PtAgKF6 in #149, biaxially strained by -1% in the (0001) plane by r²SCAN → lattice constant a 5.950 Å, lattice constant c 5.126 Å, density 4.819 g/cm³, mean distance to the nearest neighbour 2.085 Å, shortest distance from K to its first shell of neighbours 2.647 Å, longest distance from K to its first shell of neighbours 2.647 Å
Zn2Ru4VNb in #123, uniaxial strain ε = +0.5% along [110] by r²SCAN → lattice constant a 3.080 Å, lattice constant c 11.81 Å, density 10.06 g/cm³, mean distance to the nearest neighbour 2.618 Å, shortest distance from Nb to its first shell of neighbours 2.663 Å, longest distance from Nb to its first shell of neighbours 2.673 Å
Be3Cd5S7Te in #8, uniaxial strain ε = -1% along [010] by HSE06 → lattice constant a 13.90 Å, lattice constant b 7.736 Å, lattice constant c 6.420 Å, density 4.527 g/cm³, mean distance to the nearest neighbour 2.271 Å, shortest distance from Be to its first shell of neighbours 2.060 Å
PdPt5Se12 in #12 by r²SCAN+D3(BJ) → lattice constant a 6.418 Å, lattice constant b 11.12 Å, lattice constant c 11.15 Å, density 8.629 g/cm³, mean distance to the nearest neighbour 2.509 Å, β of the conventional cell 101.0 °
Ti8C2N3 in #12, under 6 GPa by r²SCAN → lattice constant a 10.40 Å, lattice constant b 5.993 Å, lattice constant c 5.123 Å, density 4.968 g/cm³, mean distance to the nearest neighbour 2.073 Å, shortest distance from C to its first shell of neighbours 2.084 Å
CsGeSbI6 in #149 by HSE06 → lattice constant a 7.748 Å, lattice constant c 8.823 Å, density 3.942 g/cm³, mean distance to the nearest neighbour 3.112 Å
D019 InTi3, biaxially strained by -0.5% in the (0001) plane by r²SCAN → lattice constant a 5.873 Å, lattice constant c 4.788 Å, density 6.001 g/cm³, mean distance to the nearest neighbour 2.925 Å, shortest distance from Ti to its first shell of neighbours 2.921 Å, longest distance from Ti to its first shell of neighbours 2.952 Å; vs experiment: unstrained InTi3 (D0_19 (Ni3Sn type), P63/mmc): a = 5.92 Å (298 K, X-ray diffraction)
W2O5 in #15, biaxially strained by -3% in the (001) plane by r²SCAN → lattice constant a 12.35 Å, lattice constant b 4.696 Å, lattice constant c 5.611 Å, density 9.336 g/cm³, mean distance to the nearest neighbour 1.891 Å, shortest distance from W to its first shell of neighbours 1.868 Å
C14H10B2Cl4O4 in #2 by r²SCAN+D3(BJ) (remark: doubtful: two programs disagree under rVV10) → lattice constant a 7.520 Å
Mn4Hf3EuGe4 in #6 by PBE+U → lattice constant a 6.795 Å, lattice constant b 3.899 Å, lattice constant c 7.881 Å, β of the conventional cell 91.30 °
ZrTiSi4 in P-1 by r²SCAN → lattice constant a 5.116 Å, lattice constant b 5.122 Å, lattice constant c 7.365 Å, density 4.464 g/cm³, mean distance to the nearest neighbour 2.508 Å, shortest distance from Si to its first shell of neighbours 2.383 Å
V2MgO4 in #160 by r²SCAN (remark: not the ground state) → lattice constant a 5.883 Å, lattice constant c 14.76 Å, density 4.283 g/cm³, mean distance to the nearest neighbour 1.949 Å; vs experiment: V2MgO4 (spinel, Fd-3m): density = 4.246 g/cm³ (X-ray density)